[PBE0-D3(BJ)//ωB97X-D3(BJ)] gas-phase dissociative electron attachment e⁻ + Hf(vinyl)Cl3 → HfCl3 + C2H3⁻ (remark: not checked against measurements): thermochemical threshold energy at 0 K = 3.13 eV
[optB88-vdW//r2SCAN+rVV10] a-HfO2 (6.7 OH/nm²), (cyclopentadienyl)tris(dimethylamido)hafnium adsorbed on a full inhibitor layer of butanoic acid (bound by nPrCOOH + OH* → C4H7O2* + H2O; 5.0 per nm²), less one molecule per cell,, slab cell with a surface area of 1.19 nm² (remark: not checked against measurements; one patch of a glass that a learned potential made): molecular adsorption energy (negative if bound) = -1.26 eV
[a mean-field microkinetic model on optB88-vdW//rev-vdW-DF2 (worse than guessing on published processes)] molybdenum growth on Mo(110) by thermal ALD with sequential pulses of Mo((CH3)3CN)2Cl2 and HCOOH, doses: 10 Pa for 2 s then 100 Pa for 10 s, with 5 s purges (remark: this model missed its lab check; the model has no sink for the precursor's carbon, so any that stays limits growth; saturation is unsure, as dense layers rebuild the surface; no growth of Mo, with solid MoO2 favoured; that may be false, as this functional puts deposition too far uphill): net Mo growth per cycle (400 °C) = 0.00 atoms/nm²
[optB88-vdW//rev-vdW-DF2] surface reaction Rh(C2H5)(CO)2* + H* ⟶ Rh(CO)2* + C2H6* on the Al/Rh-terminated RhAl(110) slab (remark: this method puts whole depositions too far uphill): reaction energy (each species adsorbed separately) = -0.59 eV